gas-phase reaction HfEt4 + H2S → HfEt3(SH) + C2H6; transition-state theory on ωB97M(2)//PBE0-D3(BJ) (remark: not checked against measurements; the barrier from the reactants' complex may be much higher); log10 k_eff (s⁻¹) per molecule at 100 Pa co-reactant pressure and 200 °C: 0.3; log10 k_eff (s⁻¹) per molecule at 100 Pa co-reactant pressure and 300 °C: 0.5; log10 k_eff (s⁻¹) per molecule at 100 Pa co-reactant pressure and 400 °C: 0.7
isolated H adatom on Ni(100); r²SCAN+rVV10 (remark: this method missed its lab check on barriers); activation energy for adatom hopping along the easiest direction: 0.082 eV
the reaction AlF2I* → AlF2* + I* on Al-terminated γ-TiAl(110); rev-vdW-DF2 (remark: this method missed its lab check; the top lies below the separated reactants or products); activation energy from the adsorbed reactant: 0.24 eV; E_TS − E(gas-phase reactant): -2.04 eV
amorphous SiO2 surface model (OH coverage = 4.1 nm⁻²), band of the scissor of SiH2 bonded to I and O (one mode per cell) at the reacting site after the step O-H* + SiH2I2 → O-SiH2I* + HI, A_cell = 1.5 nm²; rev-vdW-DF2 (remark: not checked against measurements; one small patch, and a learned potential made the glass; the product may have lower forms); IR intensity per cell with the field normal to the surface: 27 km/mol
a-InGaZnO (In:Ga:Zn = 2:1:1), O atom (bonded to 2 In and 1 Ga; 2.94 Å from the defect) at interstitial H (charge -1; as a hydroxyl; nearest metals Ga at 2.4 Å, In at 2.5 Å, In at 2.6 Å, Zn at 2.7 Å and In at 3.0 Å); HSE06 on r²SCAN geometries (remark: such values missed their lab check; a learned potential made the glass; it may ionize in a larger cell; metals trap two of the electrons, and in HSE06 such forms are almost never as stable as charge +1); C_Q(¹⁷O): 5.11 MHz
α-Al2O3 (R-3c), Au on Al's site, charge +2, no free-carrier scattering, 1e20 defects/cm³; r²SCAN + T-matrix and Boltzmann transport (remark: this method missed its lab check on dopants that give free carriers; the defect's scattering is probably a little low); average phonon-defect scattering rate at 2 THz: 4.5 ns⁻¹; average phonon-defect scattering rate at 3 THz: 42 ns⁻¹; average phonon-defect scattering rate at 4 THz: 310 ns⁻¹; average phonon-defect scattering rate at 6 THz: 200 ns⁻¹; average phonon-defect scattering rate at 8 THz: 140 ns⁻¹; average phonon-defect scattering rate at 12 THz: 160 ns⁻¹
SiO2 on Si(001) under 1.5% biaxial tension, O vacancy (charge 0; 0.3 Å into the Si from the interface; nearest its centre are Si at 1.4 Å, Si at 1.5 Å and O at 2.5 Å) in a stack; PBEsol on HSE06 geometries (remark: atoms' shifts narrowly missed their lab check; one small model of the interface); defect-induced initial-state Si 2p binding-energy shift averaged over 2 atoms 3.3 Å from the defect center: 0.09 eV; defect-induced initial-state O 1s core-level shift for one atom 3.4 Å from the defect center: 0.05 eV; defect-induced initial-state Si 2p core-level shift for one atom 3.7 Å from the defect center: -0.05 eV; defect-induced initial-state Si 2p core-level shift for one atom 3.9 Å from the defect center: -0.05 eV; defect-induced initial-state Si 2p core-level shift for one atom 4.0 Å from the defect center: -0.01 eV; defect-induced initial-state Si 2p binding-energy shift averaged over 2 atoms 4.1 Å from the defect center: 0.08 eV
Al0.75Sc0.25N (wurtzite), B content 8.33% of cation sites, (0001) film, in-plane biaxial strain -1%, a single quasi-random Al32Sc12B4N48 configuration; DFT (r2SCAN) (remark: not checked against measurements); static dielectric constant perpendicular to c at fixed strain: 9.69; c-axis static dielectric constant, strain-clamped: 11.72
aqueous conversion of [NbO(HPO4)(OH)2(H2O)]⁻ (distorted octahedral, singlet, ligand bound by 2 phosphoryl O, protonated at phosphoryl O) to [NbO(HPO4)(OH)2]⁻ (square pyramidal, singlet, ligand bound by 2 phosphoryl O, protonated at phosphoryl O), balanced by liquid water; ligand, in any protonation state: phosphate; r²SCAN-D4/SMD//B3LYP-D4 with no outer waters (remark: not checked against measurements); ΔG°(25 °C): 7.0 kJ/mol
dissociation of an isolated SiClI molecule into SiCl and I⁻ upon capture of a free electron; PBE0-D3(BJ)//ωB97X-D3(BJ) (remark: not checked against measurements); thermochemical threshold E_th(0 K): 0.01 eV
gas-phase ion-pair formation e⁻ + nPrOH → CH3CH2CH2O⁺ (rearranged) + H⁻ + e⁻, parent molecule: 1-propanol; CCSD(T)//ωB97X-D3(BJ) (remark: not checked against measurements); thermochemical threshold E_th(0 K): 9.85 eV
Si dangling bond (backed by three N) with added Cl near the interface of SiO2 on Si3N4, within non-crystalline Si3N4, 6.8 Å from interface no. 1; HISS (remark: one site in one model; a metastable level in HSE06; a lower structure may be missing; the passivant doesn't stay bonded at the defect; the defect moves or rebonds away from this site; the same calculation in HSE06 missed its lab check); +2/+1 CTL referenced to the VBM of amorphous Si3N4: 1.42 eV
tetragonal (P42/nmc) phase of ZrO2 with cation-site Sc on 12.5% of cation sites and anion-site F on 6.25% of anion sites, zero external stress, random alloy modelled by one Zr28Sc4O60F4 SQS; hybrid DFT (HSE06) (remark: not checked against measurements; the tetragonal cell is distorted, and is tetragonal only on average); calculated E_g (counting any defect levels): 5.84 eV
wurtzite AlN (P63mc), B on Al's site next to a vacancy of Al, charge 0, spin 3/2, about C1 symmetry, nucleus: Al with 4 N at 1.86 to 1.93 Å, 3.57 Å from the atom with the most spin; r²SCAN on HSE06 geometries (remark: the isotropic part lacks core polarization); isotropic component of the aluminum-27 hyperfine interaction: -8.78 MHz; ²⁷Al dipolar hyperfine coupling b (A_∥ = a_iso + 2b): 0.31 MHz
single gas-phase pair of neutral Ca and V atoms, lowest electronic state found, head-on collision, vs. center-of-mass energy; scalar-relativistic Hartree-Fock (remark: not checked against measurements); minimum internuclear distance at a collision energy of 3000 eV: 0.3246 Å
clean Si(001)-2×1, with its top three layers of Ge, reaction Si2H6(g) → SiH3* + SiH3* (dissociative adsorption; the two halves go to the two atoms of one dimer) at whichever two nearby dimer atoms give the lowest path (bare Ge and bare Ge), 2.36 nm² cell; HSE06-D3(BJ)//r²SCAN+rVV10 (remark: r2SCAN+rVV10 missed its lab check on barriers); forward reaction barrier from the adsorbed state: 1.06 eV; transition state energy with respect to the isolated reactants: 0.32 eV; reverse reaction barrier: 2.44 eV; energetic span δE, max(E_j − E_i) with state j after state i: 1.06 eV
pristine RuAl(110), surface Al atom (bonded to 6 Ru and 4 Al, and to I and Ti of the adsorbate; 0.1 Å below the adsorbate-free surface's top heavy atom; one of 2 alike) beside reacted TiI4 (split into I3Ti (on Al and Ru) and I (on Al and Ru)), 1.00 nm⁻² coverage; RPBE ΔSCF on r²SCAN+rVV10 geometries (remark: its lab check passed, but had no case like this; its calibration, in a metal, may not carry over; other products may be lower); Fermi-referenced Al 2p3/2 XPS binding energy calibrated to a single measured peak: 72.08 eV
amorphous WO3 with 4.1 OH/nm² (model of the native oxide on W), reaction MoCl5 → MoCl4* + Cl* at a full inhibitor layer of bis(dimethylamino)dimethylsilane (bound by SiMe2(NMe2)2 + 2 H* → SiC4H13N* + C2H7N; 2.0 per nm²), slab cell with a surface area of 1.46 nm²; optB88-vdW//r²SCAN+rVV10 (remark: not checked against measurements; from a constrained structure, not a true saddle; one patch of a glass that a learned potential made; the reference layer relaxed to a lower form); transition-state energy relative to the adsorbed state: 0.52 eV
NiAs-type CuSn, after r2SCAN structural relaxation; r²SCAN + Boltzmann transport with a constant mean free path (remark: this method missed its lab check); Hall carrier concentration n_H at 295 K (from the magnitude of the mean R_H): 10.6 ×10²² cm⁻³; Hall mobility at 295 K normalized to a 1 nm mean free path: 0.641 cm² V⁻¹ s⁻¹
H loss from Si2H6* to give SiH3SiH2* and H* on the Si-terminated (10-11) facet of hexagonal-phase MoSi2; harmonic transition-state theory on rev-vdW-DF2 (remark: this method missed its lab check on barriers; a bond is so stretched that an adsorbate may be little more than its pieces; the saddle is mainly another motion than the bond's breaking); log10 of the reverse rate constant in s⁻¹ at 300 °C, per site at unit coverages: 2.1
organosilicate glass (SiCOH) in porous form (methyl:Si = 2:3, cell formula Si27C18O45H54), one HF molecule, diffusion bottleneck in a single cell, its center 2.59 Å from the closest atom of the guest-free glass, closest contact d(H–O) = 2.27 Å; r²SCAN+rVV10 (remark: the glass is a bond-switching model; a lower path may be missing); length of the activated jump: 5.8 Å; Δr_max of the glass atoms (initial to final state of the jump): 0.3 Å; migration energy E_m for that individual jump from its shallower side, computed with coarser settings: 0.17 eV; single-jump E_a from the more stable side (coarser settings): 0.23 eV
CoSi (P2_13, No. 198), glide by [100] on the (001) slip plane, interplanar spacing 1.28 Å at the slip plane; PBEsol on r²SCAN geometries (remark: not checked against measurements); unstable stacking-fault energy, also relaxed sideways: 1959 mJ/m²
gaseous GaO, name: gallium monoxide; binary-encounter-Bethe (BEB) theory on Hartree-Fock orbitals with an ωB97M-V threshold (remark: not checked against measurements); total electron-impact ionization cross section Q_ion(12 eV): 0.283 Å²; total electron-impact ionization cross section Q_ion(15 eV): 0.742 Å²; total electron-impact ionization cross section Q_ion(20 eV): 1.60 Å²; total electron-impact ionization cross section Q_ion(30 eV): 2.73 Å²; total electron-impact ionization cross section Q_ion(50 eV): 3.76 Å²; total electron-impact ionization cross section Q_ion(70 eV): 4.07 Å²
cubic In2O3, point defect Fe_In, most stable geometry for each charge state; hybrid DFT (HSE06) (remark: not checked against measurements); E(+/0) - E_VBM: 0.75 eV; pressure dependence of the (+1/0) level above E_V, d(E_T − E_V)/dP: 6 meV/GPa; linear pressure coefficient of E_CBM − ε(+1/0): 31 meV/GPa